DFT results

[HSE06 on r2SCAN geometries] a-In–Ga–Zn–O with cation ratio In:Ga:Zn = 1:1:2, In atom (bonded to 5 O at 2.05 to 2.19 Å), defect-free, quenched sample 3 (remark: such values missed their lab check, which had only other elements; a learned potential made the glass): ¹¹⁵In NMR quadrupolar coupling parameter C_Q = 277 MHz
[ωB97M-V/SMD//B3LYP-D4 with no outer waters] [Ga(NCS)(H2O)5]²⁺ dissolved in water, octahedral, singlet, ligand bound by 1 N; ligand, in any protonation state: thiocyanate: HOMO energy = -9.219 eV, lowest unoccupied MO energy (orbital may be spatially diffuse) = 0.186 eV, gas-to-solution transfer energy (continuum solvent model) = -1033.1 kJ mol⁻¹, molecular dipole moment referenced to the center of mass = 22.52 D
[r2SCAN-D4//ωB97X-D3(BJ)] gas-phase dissociation BMe2(OtBu) → BMe2 + OtBu (remark: not checked against measurements): bond dissociation energy (BDE) at 0 K = 5.42 eV
[GGA-PBEsol] indium-doped wurtzite GaN (33.3% of cation sites), (0001) film at +2% biaxial strain, one quasi-random Ga32In16N48 cell, single domain (remark: not checked against measurements): piezoelectric stress coefficient e33 = 1.19 C m⁻², piezoelectric stress coefficient e31 = -0.31 C m⁻², piezoelectric stress coefficient e15 = -0.24 C m⁻², e31,eff of a substrate-clamped thin film = -0.68 C m⁻²
[PBE0-D3(BJ)//ωB97X-D3(BJ)] electron-impact cracking of ZrCl4(CO) gas to ZrCl4⁺ + CO + 2e⁻ (remark: not checked against measurements): 0 K thermochemical threshold energy = 11.39 eV
[HSE] MgAl2O4 spinel [Fd-3m], N on O's site (remark: not checked against measurements): emission linewidth at 300 K for electron capture by the 0 charge state = 0.86 eV
[rev-vdW-DF2] Ti(CH3CH(CH2)CH3)I3 adsorbed on Al-terminated γ-TiAl(110) (remark: this method missed its lab check): reaction energy to form it from solid titanium and gaseous CH4, HI and H2 = -3.17 eV
[HSE06-D3(BJ)//r2SCAN+rVV10 with a CCSD(T) cluster correction] low-cristobalite SiO2(101) carrying 4.9 single (Q³) SiOH groups per 100 Å², reaction O-H* + SiH2I2 → O-SiHI2* + H2 (first ligand exchange), 1.63 nm² cell (remark: not checked against measurements): reactant E_ad (negative for exothermic adsorption) = -0.71 eV, ΔE from infinitely separated reactants to infinitely separated products = -1.40 eV, energy change on going from infinitely separated reactants to surface-bound products, before any desorb = -1.47 eV, desorption energy E_des of the gaseous product = 0.06 eV
[HSE06 on r2SCAN geometries] a-In–Ga–Zn–O with cation ratio In:Ga:Zn = 2:2:1, O atom (bonded to 1 In and 2 Ga; 3.40 Å from the defect) at interstitial H (charge -1; as H on metal; nearest metals In at 1.9 Å, In at 2.0 Å, In at 2.8 Å, In at 3.1 Å and In at 3.4 Å) (remark: such values missed their lab check; a learned potential made the glass; usually not the lowest form at this charge): C_Q(¹⁷O) = 5.14 MHz
[harmonic transition-state theory on RPBE//rev-vdW-DF2] the reaction SiH2CH3* → SiHCH3* + H* on Si-terminated NbSi2(10-12) (remark: further bonds break past the saddle): log10(k_f/s⁻¹) at 200 °C = 13.0, log10(k_f/s⁻¹) at 300 °C = 13.0, log10(k_f/s⁻¹) at 400 °C = 13.0, common logarithm of the rate constant of the back reaction in s⁻¹ per site, at 300 °C and unit coverages = 9.7
[B3LYP-D4/C-PCM] sixth intermediate in the aqueous cleavage of the Si-N bond of SiF3-NHSiH3 (a cluster model of silicon nitride) by water (helped by H2PO4⁻), 3 further explicit waters, etchant at 1 mol/L, associative path; at this point: adduct: Si–N_LG distance (LG: leaving group) = 1.978 Å
[r²SCAN] MgZn7Se8 [F-43m], substitutional Ti impurity at the Mg site, an ordered alloy: Bader charge of the Ti atom in charge state +2 = 1.73 e, Bader charge of the Ti atom in charge state +1 = 1.60 e, Bader charge of the Ti atom in charge state 0 = 1.35 e
[PBEsol ΔSCF on r2SCAN+rVV10 geometries] bare amorphous InGaZnO4, Mg atom (in C5H5Mg; bonded to 3 C, and to 3 O of the surface) of reacted MgCp2 (split into C5H5Mg (on O and Zn) and C5H5 (on In)), coverage 0.86 per nm² (remark: its lab check passed, but had no case like this; one small patch, and a learned potential made the glass; its calibration, in a metal, may not carry over; other products may be lower): Mg 2p3/2 binding energy (referenced to the vacuum level of the adsorbate-free surface, calibrated to one measured line) = 55.82 eV
[DFT-LDA] scandium-doped wurtzite AlN (8.33% of cation sites), (0001) film at 0% biaxial strain, one quasi-random Al44Sc4N48 cell, single domain (remark: not checked against measurements): piezoelectric stress coefficient e33 = 1.90 C m⁻², piezoelectric stress coefficient e31 = -0.71 C m⁻², piezoelectric stress coefficient e15 = -0.34 C m⁻², e31,eff of a substrate-clamped thin film = -1.46 C m⁻²
[r2SCAN with HSE06 band edges] wurtzite AlN, substitutional C impurity at the N site, in the growth that favours it most, with chemical potentials relative to the elements of 0 eV for C and -2.87 eV for N (remark: an unsure finite-size correction; not checked against measurements): E_f(q = +5, E_F = E_VBM) = 0.87 eV, E_f(q = +4, E_F = E_VBM) = 1.00 eV, E_f(q = +3, E_F = E_VBM) = 1.28 eV
[r2SCAN+rVV10] amorphous Al2O3 with 7.2 OH per nm² (remark: one small patch, and a learned potential made the glass; the surface is metastable, as it has a lower form; a thin slab's edges, which may be those of its other face): valence band edge position vs. vacuum = -6.72 eV, E_C relative to E_vac = -2.13 eV
[r2SCAN+rVV10 on r2SCAN geometries] adsorbate-free buckled-dimer Si(100)-p(2×2) surface, one impact of a neutral 15 eV Ar atom, incident along the normal, on a line that passes 1.79 Å from Si at the top and 0.84 Å from Si 1.4 Å below the top, slab at 0 K (remark: not checked against measurements; one trajectory, not a mean; too near zero to tell its sign): E(relaxed slab) + E(departed species at rest) − E(initial slab) − E(free projectile) = -0.01 eV
[r2SCAN+rVV10//rev-vdW-DF2] OH adlayer on the Co/Si-terminated CoSi(100) surface, 1.17 nm² cell (remark: not checked against measurements; the surface itself rearranges; at best metastable in rev-vdW-DF2; the energy of spin polarization is rev-vdW-DF2's; the slab's lower magnetic state isn't used): mean reaction energy per adsorbate for forming the adlayer from H2O(g) and H2(g), at 11.9 nm⁻² = -0.66 eV, mean reaction energy per adsorbate for forming the adlayer from H2O(g) and H2(g), at 15.4 nm⁻² = -0.42 eV
[HSE06 ΔSCF on r2SCAN+rVV10 geometries] am-HfO2 with a surface OH concentration of 6.7 per nm², C atom (bonded to 2 H and 2 C; one of 2 alike) of intact adsorbed trimethyl(pyrrolidino)silane, coverage 0.84 per nm² (remark: its lab check passed, but had no case like this; one small patch, and a learned potential made the glass): C 1s binding energy (referenced to the vacuum level of the adsorbate-free surface, calibrated to one measured line) = 289.57 eV
[transition-state theory on r2SCAN+rVV10] clean (110) surface of tungsten, reaction MoCl5 → MoCl4* + Cl* at a full inhibitor layer of thiophene (bound by thiophene → C4H4S*; 2.7 per nm²), 1.48 nm² cell, gas at 10 Pa (remark: not checked against measurements; from a constrained structure, not a true saddle; the adsorbed precursor is ionized, so this holds only at about one per cell; with estimated vibrations): log10 of the pre-exponential factor for the reaction from the adsorbed state in s⁻¹ at 400 °C = 11.4, log10 of the surface reaction rate constant relative to the adsorbed state, k in s⁻¹, T = 400 °C = 6.0
[BEEF-vdW on rescaled rev-vdW-DF2 geometries] zinc replacing one aluminum atom in the outermost layer of the (110) surface of NiAl terminated by aluminum and nickel (remark: the same calculation in rev-vdW-DF2 missed its lab check on pure metals): formation energy of substitutional Zn on the Al site (referenced to the elemental solids) = 0.57 eV, segregation energy relative to the equivalent site 4.2 Å below the surface (negative if this site is favored) = -0.22 eV
[rev-vdW-DF2 on r2SCAN+rVV10 geometries] porous low-k organosilicate glass (SiCOH) with two methyl groups per three Si atoms (simulated as Si27C18O45H54), one HCl molecule, at one cell's bottleneck, centred 3.18 Å from the nearest atom of the undisturbed glass, closest contact H to H 2.12 Å (remark: not checked against measurements; the glass is a bond-switching model; the top is approximate, as no saddle converged): permeation barrier (highest point on the lowest-barrier path through the glass, relative to the free gas) = -0.17 eV, activation energy for diffusion, from the most stable site to the top of the easiest path through the glass = 0.27 eV
[LC-ωPBE-D3(BJ)/SMD//B3LYP-D4] the aqueous cleavage of the Si-Si bond of Si(SiH3)(OH)2-SiH3 (a cluster model of silicon) by HF with H3O⁺, 3 further explicit waters, etchant at 1 mol/L, its parts already together, associative path (remark: this method missed its lab check): ΔG‡(25 °C, largest rise from reactants or any earlier minimum) = 111.2 kJ mol⁻¹, common logarithm of the transition-state theory (TST) rate per bond per second with 1 molar pre-associated etchant at 25 °C = -6.7
[harmonic transition-state theory on r2SCAN+rVV10//rev-vdW-DF2] reaction N2H4* → 2 NH2* on Ir(111) precovered with 1.2 (MeCp) per nm², 1.61 nm² cell (remark: the same calculation in rev-vdW-DF2 missed its lab check on clean surfaces' barriers): log10(k_f/s⁻¹) at 200 °C = 9.2, log10(k_f/s⁻¹) at 300 °C = 9.7, log10(k_f/s⁻¹) at 400 °C = 10.0, common logarithm of the rate constant of the back reaction in s⁻¹ per site, at 300 °C and unit coverages = -0.2
[HSE] hafnon (HfSiO4), pair made of a substitutional F impurity at the O site and the Hf vacancy, in its lowest form at each charge (remark: not checked against measurements): ΔE^f (q = -1, E_F = E_v, hydrostatic, ΔV/V_0 = -1.5%) = 88 meV, ΔE^f (q = -1, E_F = E_v, hydrostatic, ΔV/V_0 = +1.5%) = -142 meV, ΔE_form (-2% biaxial strain, (001) plane, q = -1, E_F at VBM) = -85 meV, ΔE_form (+2% biaxial strain, (001) plane, q = -1, E_F at VBM) = -248 meV, formation enthalpy change of the defect in charge state -1 with uniaxial loading along [100] to -1% strain, preferred orientation, Fermi energy at the valence-band edge = -62 meV, formation enthalpy change of the defect in charge state -1 with uniaxial loading along [100] to +1% strain, preferred orientation, Fermi energy at the valence-band edge = -100 meV
[optB88-vdW//r2SCAN+rVV10] Si0.5Ge0.5(100)-(2×1), with one H on each dimer atom, reaction Ge2H6 → GeH3* + GeH3* (opening one of the surface's Si-Ge bonds), 1.22 nm² cell (remark: not checked against measurements; one random arrangement of the alloy): energy of the adsorbed products relative to the separated reactants = 1.07 eV
[HSE06-D3(BJ)//r2SCAN+rVV10] otherwise H-covered 4H-SiC(0001), reaction NH3(g) → NH2* + H* (dissociative adsorption) at two neighbouring top atoms (bare Si and bare Si), 0.98 nm² cell (remark: not checked against measurements; its electronic state is in doubt): pre-reaction adsorption energy, negative when bound = -1.92 eV, energy change on going from the separated reactants to the product = -3.81 eV
[r²SCAN] InGaZnO4 (R3m) containing 1.4×10²¹ cm⁻³ of Hf_Ga defects (11.1% of Ga sites), crystal with Ga and Zn in separate layers, periodic array of neutral dopants, at the undoped r2SCAN lattice, no spin-orbit coupling (remark: not checked against measurements): E_F − E_CBM of the pure host at equal electron concentration with a homogeneous compensating background charge = 1.344 eV
[a collision-limit estimate on r2SCAN-D4//PBE0-D3(BJ)] gas-phase reaction SiMe3(CF3) → SiMe2(CF3) + Me (remark: not checked against measurements): common logarithm of an upper bound on the high-pressure-limit rate constant in s⁻¹ at 200 °C = -20.9, common logarithm of an upper bound on the high-pressure-limit rate constant in s⁻¹ at 300 °C = -14.0, common logarithm of an upper bound on the high-pressure-limit rate constant in s⁻¹ at 400 °C = -9.1
[ωB97M-V//ωB97X-D3(BJ)] gaseous IrCl2Br2, name: dibromodichloroiridium (remark: a ground state's spin is unsure): ground-state spin multiplicity (2S + 1) = 2
[r²SCAN] interstitial C at the (8 -9 1 12)/(3 2 -5 -18) asymmetric grain boundary (64°) of hcp Ru, site ranked 21 of 106 from the most stable by a learned potential, 0.8 solute atoms per nm² (remark: not checked against measurements): ΔE_seg (reference: solute at its most stable site in bulk Ru, negative = favourable) = -0.95 eV
[r²SCAN] Nb2B3 [Cmcm] (remark: not checked against measurements): Sharvin conductance per unit area through the (001) plane = 0.808 ×10¹⁵ S/m², Sharvin conductance per unit area through the (100) plane = 0.712 ×10¹⁵ S/m², Sharvin conductance per unit area through the (010) plane = 0.561 ×10¹⁵ S/m², Sharvin conductance per unit area through the (110) plane = 0.709 ×10¹⁵ S/m², Sharvin conductance per unit area through the (101) plane = 0.732 ×10¹⁵ S/m², Sharvin conductance per unit area through the (011) plane = 0.805 ×10¹⁵ S/m²